DFT results

r2SCAN+rVV10 gives the etch step (*O)SiF3 + CHF3(g) → *OCHF2 + SiF4(g) (CHF3 breaking the last Si-O back bond; once the site has reacted with 2 HF) on amorphous SiO2 with 4.1 F per nm² (at the Si that starts bonded to F at 1.56, F at 1.57, F at 1.57 and O at 1.60 Å, whose 1.60 Å bond breaks, 1.45 nm² cell) (remark: one patch of a glass that a learned potential made; one site of one small amorphous model; the surface is metastable, as it has a lower form; charges from the smooth valence density) a net Bader charge on the O atom involved in the reaction at the transition state of -1.55 e, a net Bader charge on the Si atom involved in the reaction at the transition state of 3.31 e, a net Bader charge on the C atom involved in the reaction at the transition state of 1.70 e and a net Bader charge on the F atom involved in the reaction at the transition state of -0.83 e.

r2SCAN+rVV10 predicts that the reaction O-H* + MgCp2 → O-Mg(C5H5)* + CpH (first ligand exchange) on hydroxylated bixbyite In<sub>2</sub>O<sub>3</sub>(111), OH_br density = 3.4 nm⁻² (br = bridging) (periodic surface cell, 1.78 nm²) has a net Bader charge of the reacting O atom at the saddle point of -1.31 e, a net Bader charge of the reacting H atom at the saddle point of 0.38 e and a net Bader charge of the reacting Mg atom at the saddle point of 1.73 e.

r2SCAN+rVV10 predicts that the reaction Co(CO)3(NO) → Co(CO)2(NO)* + CO (neutral ligand's displacement) on hydroxylated monoclinic HfO<sub>2</sub>(-111) with 2.3 terminal and 2.3 bridging OH/nm² (periodic surface cell, 1.31 nm²) has a net Bader charge of the reacting O atom at the saddle point of -1.36 e, a net Bader charge of the reacting Co atom at the saddle point of 0.81 e and a net Bader charge of the reacting C atom at the saddle point of 1.06 e.

r2SCAN+rVV10 predicts that the reaction O-H* + TiCl4 → O-TiCl3* + HCl (first ligand exchange) on amorphous Al<sub>2</sub>O<sub>3</sub> with 7.2 OH/nm² (periodic surface cell, 1.11 nm²) (remark: one patch of a glass that a learned potential made; other bonds change too) has a net Bader charge of the reacting O atom at the saddle point of -1.32 e, a net Bader charge of the reacting H atom at the saddle point of 0.57 e, a net Bader charge of the reacting Ti atom at the saddle point of 2.11 e and a net Bader charge of the reacting Cl atom at the saddle point of -0.69 e.

r2SCAN+rVV10 predicts that the reaction OH* → O* + H* (ligand's decomposition on a metal; following H2O → OH* + H) on clean tungsten (110) surface (periodic surface cell, 1.13 nm²) has a net Bader charge of the reacting O atom at the saddle point of -1.17 e and a net Bader charge of the reacting H atom at the saddle point of 0.30 e.